First-principles data

| Crystal | Case | Functional | Result |
|---|---|---|---|
| homogeneous gas-phase silylation step MoF5 + SiH2Cl2 → Mo(SiHCl2)F4 + HF | - | ωB97X-D3(BJ) | H-F distance (new bond in the second product) 0.93 Å; H-F Mayer bond order (new bond in the second product) 0.97 |
| product-side complex in the gas-phase protolytic ligand exchange WH3(O)F + H2 → WH4(O) + HF | total electron spin 0 | ωB97X-D3(BJ) | H-F distance (bond that the reaction forms) 0.94 Å; H-F Mayer bond order (bond that the reaction forms) 0.91 |
| entrance-channel complex of the gas-phase PtH2F4 + H2 → PtH3F3 + HF protolysis | total electron spin 0 | ωB97X-D3(BJ) | H-F distance (bond that the reaction forms) 2.90 Å; H-F Mayer bond order (bond that the reaction forms) 0.00 |